Computed values

DFT-PBEsol gives weberite-type TaLa₃O₇ an average volume per atom of 14.7 Å^3/atom.

OFR2 gives calcium lutetium sulfide (CaLuS₂) [#166] a mean density of states in a window of roughly ±0.2 eV centred on EF of 0.311 states/eV per atom and a mean Fermi speed of 7.053 10⁵ m/s.

hybrid DFT (HSE06) gives TlCoCl3 [P63/mmc] (-2.4% biaxial strain in the (10-10) plane, other dimensions held) (remark: doubtful) a computed bandgap energy of 2.95 eV.

hybrid DFT (HSE06) gives rhombohedral NbKO₃ [#160] a computed bandgap energy of 3.68 eV.

hybrid DFT (HSE06) predicts that SnCdSr₄P₂As₂ [#6] has an average volume per atom of 30.8 Å^3/atom.

DFT-PBEsol predicts that WN [Pm-3m] (remark: without LO-TO splitting) has a maximum zone-center phonon frequency (no LO-TO splitting) of 619 cm⁻¹.

DFT-PBEsol predicts that yttrium scandium germanide (YSc₃Ge₄) [#8] has a bulk modulus K of 95 GPa.

DFT (r2SCAN) gives TiMoCu intermetallic [#129] ((100) in-plane biaxial strain of -0.75%) a mean density of states in a window of roughly ±0.2 eV centred on EF of 0.488 states/eV per atom, a directionally averaged bare plasma frequency of 4.622 eV, an orientation-averaged ρλ product of 11.62 10⁻¹⁶ Ω m², a strain-induced change in total energy of 1.701 meV per atom and a mean in-plane stress (negative in compression) of -2.530 GPa.

HISS predicts that scandium zinc rhodium oxide (ScZnRhO₄) [#74] (ε_biax = +1.5% in the (100) plane, all other strains zero) has a computed bandgap energy of 3.66 eV.

DFT-PBEsol predicts that La₆Sb₃Se₂S [#12] ([010] axis strained uniaxially by -3%) (remark: without LO-TO splitting) has a maximum zone-center phonon frequency (no LO-TO splitting) of 206 cm⁻¹.

hybrid DFT (HSE06) gives beryllium zinc oxide (BeZn₃O₄) [#121] a computed bandgap energy of 3.26 eV.

hybrid DFT (HSE06) predicts that AgCu₃Al₄ intermetallic [#65] has a computed bandgap energy of 0.00 eV.